Computed values

With DFT-r2SCAN, we obtain for Al5N2P2As (space group R3m) (-2% uniaxial strain along [1-100]) a lattice constant a of 3.540 Å, a cell length c of 44.76 Å, a theoretical density of 3.032 g/cc, an average distance from each atom to its closest neighbor of 2.105 Å, a minimum distance from P to its nearest neighbors of 2.264 Å and a maximum distance from P to its first-shell neighbors of 2.343 Å.
With DFT-r2SCAN, we obtain for intermetallic Ta6PtSn (space group Pm-3, no. 200) a lattice constant a of 5.229 Å, a theoretical density of 16.25 g/cc and an average distance from each atom to its closest neighbor of 2.662 Å.
With DFT-r2SCAN, we obtain for ordered YSe0.75S0.25 (space group Pm-3m, no. 221) a lattice constant a of 5.706 Å, a theoretical density of 5.584 g/cc and an average distance from each atom to its closest neighbor of 2.853 Å.
With DFT-r2SCAN, we obtain for intermetallic Sc3RuAl2 (space group P4/mmm, no. 123) a lattice constant a of 3.309 Å, a cell length c of 10.02 Å, a theoretical density of 4.387 g/cc, an average distance from each atom to its closest neighbor of 2.850 Å and an average distance d_avg from Sc to the 14 nearest atoms of 3.066 Å.
With DFT-r2SCAN, we obtain for BaPt2In2 (space group I4/mmm) (at 3 GPa) a lattice constant a of 4.498 Å, a cell length c of 11.61 Å, a theoretical density of 10.71 g/cc, an average distance from each atom to its closest neighbor of 2.855 Å and an In-site bond length averaged over the 4 nearest neighbours of 2.741 Å.
When AlCuS2 (I-42d) is measured, a = 5.323, c = 10.44 Å (chalcopyrite, 298 K) and the density is 3.45 g/cm³. With DFT-r2SCAN, we obtain for chalcopyrite AlCuS2 a lattice constant a of 5.295 Å, a cell length c of 10.48 Å, a theoretical density of 3.497 g/cc and an average distance from each atom to its closest neighbor of 2.274 Å.
With DFT-r2SCAN, we obtain for silver cadmium selenide (Ag2CdSe4) (space group I4_1/a, no. 88) a lattice constant a of 7.100 Å, a cell length c of 12.86 Å, a theoretical density of 6.601 g/cc and an average distance from each atom to its closest neighbor of 2.553 Å.
With DFT-r2SCAN, we obtain for ordered ZnS0.5Te0.5 (space group P3m1, no. 156) a lattice constant a of 4.076 Å, a cell length c of 13.31 Å, a theoretical density of 5.034 g/cc and an average distance from each atom to its closest neighbor of 2.436 Å.